r²SCAN+U predicts that Fe3NbO14Si2Sr3 (P321) has a Sr root mean square displacement (1D RMSD) at 298 K of 0.096 Å, a Fe root mean square displacement (1D RMSD) at 298 K of 0.087 Å, a Nb root mean square displacement (1D RMSD) at 298 K of 0.085 Å, a Si root mean square displacement (1D RMSD) at 298 K of 0.083 Å and an O root mean square displacement (1D RMSD) at 298 K of 0.113 Å.
DFT (r2SCAN) gives β-RuP4 (P-1) a Ru root mean square displacement (1D RMSD) at 298 K of 0.050 Å and a P root mean square displacement (1D RMSD) at 298 K of 0.060 Å.
r²SCAN+U predicts that As2BaCo2O8 (R-3) has a Ba root mean square displacement (1D RMSD) at 298 K of 0.109 Å, a Co root mean square displacement (1D RMSD) at 298 K of 0.080 Å, an As root mean square displacement (1D RMSD) at 298 K of 0.072 Å and an O root mean square displacement (1D RMSD) at 298 K of 0.095 Å.
DFT (r2SCAN) predicts that FeH6MgRb2 (P-3m1) has a Rb root mean square displacement (1D RMSD) at 298 K of 0.149 Å, a Mg root mean square displacement (1D RMSD) at 298 K of 0.116 Å, a Fe root mean square displacement (1D RMSD) at 298 K of 0.107 Å and a H root mean square displacement (1D RMSD) at 298 K of 0.175 Å.
DFT (r2SCAN) predicts that Ba3SrRu2O9 (P-3m1) has a Ba root mean square displacement (1D RMSD) at 298 K of 0.092 Å, a Sr root mean square displacement (1D RMSD) at 298 K of 0.067 Å, a Ru root mean square displacement (1D RMSD) at 298 K of 0.059 Å and an O root mean square displacement (1D RMSD) at 298 K of 0.107 Å.
DFT (r2SCAN) gives InNbO4 (P2/c) an In root mean square displacement (1D RMSD) at 298 K of 0.068 Å, a Nb root mean square displacement (1D RMSD) at 298 K of 0.062 Å and an O root mean square displacement (1D RMSD) at 298 K of 0.079 Å.
DFT (r2SCAN) predicts that CdO6Sr2U (P2_1/c) has a Sr root mean square displacement (1D RMSD) at 298 K of 0.092 Å, a Cd root mean square displacement (1D RMSD) at 298 K of 0.078 Å, a U root mean square displacement (1D RMSD) at 298 K of 0.064 Å and an O root mean square displacement (1D RMSD) at 298 K of 0.102 Å.
r²SCAN+rVV10 gives Y-CsI3Sn a Cs root mean square displacement (1D RMSD) at 298 K of 0.175 Å, a Sn root mean square displacement (1D RMSD) at 298 K of 0.160 Å and an I root mean square displacement (1D RMSD) at 298 K of 0.167 Å.
DFT (r2SCAN) gives Ba2ClCuO2 (R-3m) a Ba root mean square displacement (1D RMSD) at 298 K of 0.112 Å, a Cu root mean square displacement (1D RMSD) at 298 K of 0.120 Å, an O root mean square displacement (1D RMSD) at 298 K of 0.122 Å and a Cl root mean square displacement (1D RMSD) at 298 K of 0.136 Å.
r²SCAN+U gives Ba2La2CoTe2O12 (R-3) a Ba root mean square displacement (1D RMSD) at 298 K of 0.089 Å, a La root mean square displacement (1D RMSD) at 298 K of 0.073 Å, a Co root mean square displacement (1D RMSD) at 298 K of 0.071 Å, a Te root mean square displacement (1D RMSD) at 298 K of 0.059 Å and an O root mean square displacement (1D RMSD) at 298 K of 0.092 Å.
DFT (r2SCAN) gives GaO4Ta (Pna2_1) a Ga root mean square displacement (1D RMSD) at 298 K of 0.067 Å, a Ta root mean square displacement (1D RMSD) at 298 K of 0.058 Å and an O root mean square displacement (1D RMSD) at 298 K of 0.071 Å.
DFT (r2SCAN) gives CuS3ScSr (Cmcm) a Sr root mean square displacement (1D RMSD) at 298 K of 0.109 Å, a Cu root mean square displacement (1D RMSD) at 298 K of 0.104 Å, a Sc root mean square displacement (1D RMSD) at 298 K of 0.086 Å and a S root mean square displacement (1D RMSD) at 298 K of 0.086 Å.
r²SCAN+U gives CoTi(PO4)2 (P-1) a Co root mean square displacement (1D RMSD) at 298 K of 0.090 Å, a Ti root mean square displacement (1D RMSD) at 298 K of 0.072 Å, a P root mean square displacement (1D RMSD) at 298 K of 0.073 Å and an O root mean square displacement (1D RMSD) at 298 K of 0.091 Å.
r²SCAN+U gives Al2MnO6Ti (R3) a Mn root mean square displacement (1D RMSD) at 298 K of 0.071 Å, an Al root mean square displacement (1D RMSD) at 298 K of 0.061 Å, a Ti root mean square displacement (1D RMSD) at 298 K of 0.058 Å and an O root mean square displacement (1D RMSD) at 298 K of 0.066 Å.
DFT (r2SCAN) gives LaNi2Si (R-3m) a La root mean square displacement (1D RMSD) at 298 K of 0.101 Å, a Ni root mean square displacement (1D RMSD) at 298 K of 0.089 Å and a Si root mean square displacement (1D RMSD) at 298 K of 0.089 Å.
DFT (r2SCAN) gives Ba2CaF8 (Cm) a Ba root mean square displacement (1D RMSD) at 298 K of 0.100 Å, a Ca root mean square displacement (1D RMSD) at 298 K of 0.106 Å and a F root mean square displacement (1D RMSD) at 298 K of 0.134 Å.
r²SCAN+rVV10 gives Ba2MgAsP (Cmc21) a Ba root mean square displacement (1D RMSD) at 298 K of 0.106 Å, a Mg root mean square displacement (1D RMSD) at 298 K of 0.109 Å, an As root mean square displacement (1D RMSD) at 298 K of 0.098 Å and a P root mean square displacement (1D RMSD) at 298 K of 0.103 Å.
DFT (r2SCAN) gives CaMg3O4 (Cmmm) a Ca root mean square displacement (1D RMSD) at 298 K of 0.060 Å, a Mg root mean square displacement (1D RMSD) at 298 K of 0.071 Å and an O root mean square displacement (1D RMSD) at 298 K of 0.069 Å.
r²SCAN+rVV10 gives AlAsCdSe (R3m) a Cd root mean square displacement (1D RMSD) at 298 K of 0.133 Å, an Al root mean square displacement (1D RMSD) at 298 K of 0.100 Å, an As root mean square displacement (1D RMSD) at 298 K of 0.096 Å and a Se root mean square displacement (1D RMSD) at 298 K of 0.113 Å.
r²SCAN+U gives CsCrP2O7 (P21/c) a Cs root mean square displacement (1D RMSD) at 298 K of 0.120 Å, a Cr root mean square displacement (1D RMSD) at 298 K of 0.063 Å, a P root mean square displacement (1D RMSD) at 298 K of 0.067 Å and an O root mean square displacement (1D RMSD) at 298 K of 0.096 Å.
DFT (r2SCAN) predicts that Ho2Cu(SO4)2(TeO3)2 (P-1) has a Ho root mean square displacement (1D RMSD) at 298 K of 0.077 Å, a Cu root mean square displacement (1D RMSD) at 298 K of 0.084 Å, a Te root mean square displacement (1D RMSD) at 298 K of 0.078 Å, a S root mean square displacement (1D RMSD) at 298 K of 0.080 Å and an O root mean square displacement (1D RMSD) at 298 K of 0.103 Å.
DFT (r2SCAN) gives B8 AlAs an Al root mean square displacement (1D RMSD) at 298 K of 0.099 Å and an As root mean square displacement (1D RMSD) at 298 K of 0.083 Å.
DFT (r2SCAN) gives Y4ZrN5 (I4/m) an Y root mean square displacement (1D RMSD) at 298 K of 0.055 Å, a Zr root mean square displacement (1D RMSD) at 298 K of 0.065 Å and a N root mean square displacement (1D RMSD) at 298 K of 0.068 Å.
r²SCAN+rVV10 predicts that LiClO4·3H2O (P6_3mc) has a Li root mean square displacement (1D RMSD) at 298 K of 0.141 Å, a H root mean square displacement (1D RMSD) at 298 K of 0.212 Å, a Cl root mean square displacement (1D RMSD) at 298 K of 0.123 Å and an O root mean square displacement (1D RMSD) at 298 K of 0.150 Å.
DFT (r2SCAN) gives BBaBiO4 (C2/m) a Ba root mean square displacement (1D RMSD) at 298 K of 0.099 Å, a Bi root mean square displacement (1D RMSD) at 298 K of 0.095 Å, a B root mean square displacement (1D RMSD) at 298 K of 0.097 Å and an O root mean square displacement (1D RMSD) at 298 K of 0.117 Å.
DFT (r2SCAN) predicts that Ag6O8SSi (I4_1/amd) has an Ag root mean square displacement (1D RMSD) at 298 K of 0.113 Å, a Si root mean square displacement (1D RMSD) at 298 K of 0.085 Å, a S root mean square displacement (1D RMSD) at 298 K of 0.091 Å and an O root mean square displacement (1D RMSD) at 298 K of 0.117 Å.
DFT (r2SCAN) gives β-Mg2O7V2 a Mg root mean square displacement (1D RMSD) at 298 K of 0.084 Å, a V root mean square displacement (1D RMSD) at 298 K of 0.076 Å and an O root mean square displacement (1D RMSD) at 298 K of 0.101 Å.
r²SCAN+U gives CoMn4O8 (C2/m) a Co root mean square displacement (1D RMSD) at 298 K of 0.060 Å, a Mn root mean square displacement (1D RMSD) at 298 K of 0.071 Å and an O root mean square displacement (1D RMSD) at 298 K of 0.074 Å.
r²SCAN+rVV10 gives Ni2PtS6 (C2/m) a Ni root mean square displacement (1D RMSD) at 298 K of 0.079 Å, a Pt root mean square displacement (1D RMSD) at 298 K of 0.074 Å and a S root mean square displacement (1D RMSD) at 298 K of 0.087 Å.
r²SCAN+U predicts that quadruple perovskite Al4Mn3O12Y has an Y root mean square displacement (1D RMSD) at 298 K of 0.067 Å, a Mn root mean square displacement (1D RMSD) at 298 K of 0.066 Å, an Al root mean square displacement (1D RMSD) at 298 K of 0.054 Å and an O root mean square displacement (1D RMSD) at 298 K of 0.065 Å.
r²SCAN+U predicts that Ca2O3V (P-3m1) has a Ca root mean square displacement (1D RMSD) at 298 K of 0.066 Å, a V root mean square displacement (1D RMSD) at 298 K of 0.062 Å and an O root mean square displacement (1D RMSD) at 298 K of 0.071 Å.
r²SCAN+U+rVV10 gives I2Mn (P-3m1) a Mn root mean square displacement (1D RMSD) at 298 K of 0.143 Å and an I root mean square displacement (1D RMSD) at 298 K of 0.131 Å.